Simulation summary

Crystal; Space group; System; Functional; Result; observed
LuLaO3; R-3c; at 4 GPa; HSE06@PBE; computed band gap 6.33 eV; LuLaO3 (perovskite, Pnma) at ambient pressure: optical gap 5.6 eV
In2PAs; P-4m2; +3% biaxial strain in the (001) plane; GFN1-xTB (tight binding); volume 27.7 Å³ per atom; -